HfSnSi2O8 in I-4m2, -1.5% biaxial strain in the (001) plane, other dimensions held
functional: DFT-LDA
energy relative to the unstrained cell: 7.684 meV/atom
mean in-plane stress, positive in tension: -8.209 GPa

BaPbTi2O6 in P4/mmm, no. 123, under biaxial strain of +2% in the (110) plane
functional: DFT (PBEsol)
energy relative to the unstrained cell: 10.53 meV/atom
mean in-plane stress, positive in tension: 6.864 GPa

BiSb3Se2Te3S in Cm, no. 8, sheared by +2.4% between the [010] and [100] axes
functional: PBE+D3(BJ)
energy relative to the unstrained cell: 1.347 meV/atom
shear stress: 0.614 GPa

Hf3Zr2O10 in R-3m, +3% biaxial strain in the (10-10) plane
functional: PET-OMat-S (machine-learned potential)
energy relative to the unstrained cell: 19.62 meV/atom
mean in-plane stress, positive in tension: 9.255 GPa

4H-BaSrMn2O6, (0001) biaxial strain, ε_∥ = +3%, ε_⊥ = 0
functional: CHGNet 0.3.0 (machine-learned potential)
remark: not the ground state
energy relative to the unstrained cell: 14.40 meV/atom
mean in-plane stress, positive in tension: 5.745 GPa

HfZrTi2O8 in Pm, no. 6, uniaxially strained by +1% along [001]
functional: PET-OMAD-S (machine-learned potential)
energy relative to the unstrained cell: 0.217 meV/atom
uniaxial stress, positive in tension: 0.370 GPa

GeSi2 in Cm, no. 8, under biaxial strain of +0.75% in the (001) plane
functional: PET-OMat-S (machine-learned potential)
energy relative to the unstrained cell: 1.070 meV/atom
mean in-plane stress, positive in tension: 1.083 GPa

Cr3Ir in Pm-3n, +1.6% uniaxial strain along [110]
functional: PET-OMAD-S (machine-learned potential)
energy relative to the unstrained cell: 2.090 meV/atom
uniaxial stress, positive in tension: 3.444 GPa

ordered Hf0.5Zr0.5N in P-6m2, no. 187, (0001) biaxial strain, ε_∥ = -3%, ε_⊥ = 0
functional: PET-OMAD-S (machine-learned potential)
energy relative to the unstrained cell: 41.55 meV/atom
mean in-plane stress, positive in tension: -20.50 GPa

LN-type zinc metatitanate, uniaxially strained by +1.5% along [1-100]
functional: PET-OMAD-S (machine-learned potential)
energy relative to the unstrained cell: 1.400 meV/atom
uniaxial stress, positive in tension: 2.937 GPa

2H-silicon carbide in P63mc, no. 186, -3% [1-100] uniaxial strain, lateral dimensions fixed
functional: MEAM (force field)
energy relative to the unstrained cell: 13.79 meV/atom
uniaxial stress, positive in tension: -14.25 GPa

Sn2GeSi3N8 in Pm, no. 6, under biaxial strain of -1% in the (001) plane
functional: SevenNet-l3i5 (machine-learned potential)
energy relative to the unstrained cell: 2.245 meV/atom
mean in-plane stress, positive in tension: -2.786 GPa

GeBi2Te4 in R3m, -1.5% biaxial strain in the (0001) plane
functional: optB88-vdW
energy relative to the unstrained cell: 2.999 meV/atom
mean in-plane stress, positive in tension: -0.936 GPa

ordered Mg0.75Cd0.25O in Pm-3m, no. 221, (110) biaxial strain, ε_∥ = +2%, ε_⊥ = 0
functional: WC
energy relative to the unstrained cell: 9.379 meV/atom
mean in-plane stress, positive in tension: 6.615 GPa

rock-salt lanthanum arsenide, under biaxial strain of -1% in the (001) plane
functional: MACE-MPA-0 (machine-learned potential)
energy relative to the unstrained cell: 3.079 meV/atom
mean in-plane stress, positive in tension: -1.689 GPa

MgZn3S4 in P-43m, -1.5% biaxial strain in the (111) plane, other dimensions held
functional: DFT (PBE)
energy relative to the unstrained cell: 5.382 meV/atom
mean in-plane stress, positive in tension: -2.507 GPa

Pb2GaSbO6 in P4/mmm, no. 123, (100) biaxial strain, ε_∥ = +2%, ε_⊥ = 0
functional: DFT (PBEsol)
energy relative to the unstrained cell: 11.04 meV/atom
mean in-plane stress, positive in tension: 6.669 GPa

Cu2PbO2 in C2/c, no. 15, sheared by +2.25% between the [100] and [010] axes
functional: PET-MAD-S 1.6 (machine-learned potential)
energy relative to the unstrained cell: 0.396 meV/atom
shear stress: 0.396 GPa

Ga5AlN6 in P3m1, -1.2% biaxial strain in the (0001) plane
functional: DFT (PBEsol)
energy relative to the unstrained cell: 4.626 meV/atom
mean in-plane stress, positive in tension: -5.455 GPa

tetragonal perovskite barium titanium oxide, sheared by +5.4% between the [110] and [001] axes
functional: rev-vdW-DF2
remark: doubtful: the cells may differ in a second way, such as a distortion that only some of them made, so their differences needn't come from the stated change
energy relative to the unstrained cell: 9.617 meV/atom
shear stress: 5.324 GPa

SrY2CoO5 in Immm, no. 71, under biaxial strain of +1.2% in the (001) plane
functional: PET-OMat-S (machine-learned potential)
energy relative to the unstrained cell: 2.677 meV/atom
mean in-plane stress, positive in tension: 2.682 GPa

AlBNSb in Cm, no. 8, uniaxially strained by -2.25% along [010]
functional: SevenNet-0 (machine-learned potential)
energy relative to the unstrained cell: 3.538 meV/atom
uniaxial stress, positive in tension: -3.122 GPa

In2GaAlO6 in P-6m2, +1.5% uniaxial strain along [0001]
functional: DFT (PBE)
energy relative to the unstrained cell: 1.634 meV/atom
uniaxial stress, positive in tension: 2.974 GPa

SnGe in Imm2, +2.4% uniaxial strain along [010]
functional: PET-OMAD-S (machine-learned potential)
energy relative to the unstrained cell: 3.188 meV/atom
uniaxial stress, positive in tension: 1.432 GPa

ScInAl2N4 in I-4, no. 82, (001) biaxial strain, ε_∥ = +2%, ε_⊥ = 0
functional: DFT (PBE)
energy relative to the unstrained cell: 10.48 meV/atom
mean in-plane stress, positive in tension: 6.499 GPa

wurtzite zinc(II) selenide in P63mc, no. 186, (10-10) biaxial strain, ε_∥ = +2.4%, ε_⊥ = 0
functional: DFT (PBE)
energy relative to the unstrained cell: 10.20 meV/atom
mean in-plane stress, positive in tension: 2.886 GPa

spinel silicon nitride, under biaxial strain of +0.8% in the (001) plane
functional: PET-OMat-S (machine-learned potential)
energy relative to the unstrained cell: 1.898 meV/atom
mean in-plane stress, positive in tension: 4.433 GPa

sodium iodide in Fm-3m, no. 225, (001) biaxial strain, ε_∥ = +2.4%, ε_⊥ = 0
functional: DFT (PBEsol)
energy relative to the unstrained cell: 3.488 meV/atom
mean in-plane stress, positive in tension: 0.899 GPa

Hf3TaTi2N6 in C2/m, no. 12, under biaxial strain of -1.5% in the (001) plane
functional: PET-OMAD-S (machine-learned potential)
energy relative to the unstrained cell: 8.453 meV/atom
mean in-plane stress, positive in tension: -8.600 GPa

ordered In1.5Ga0.5O3 in R3, no. 146, sheared by +2.4% between the [0001] and [11-20] axes
functional: SevenNet-0+D3(BJ) (machine-learned potential)
energy relative to the unstrained cell: 1.209 meV/atom
shear stress: 1.324 GPa

FePd3Cu3Al in P-4m2, no. 115, (001) biaxial strain, ε_∥ = +2.4%, ε_⊥ = 0
functional: EAM (force field)
energy relative to the unstrained cell: 13.95 meV/atom
mean in-plane stress, positive in tension: 6.566 GPa

ordered Cd0.5Hg0.5Te in P3m1, no. 156, sheared by +1.8% between the [11-20] and [1-100] axes
functional: PET-MAD-S 1.6 (machine-learned potential)
energy relative to the unstrained cell: 0.503 meV/atom
shear stress: 0.235 GPa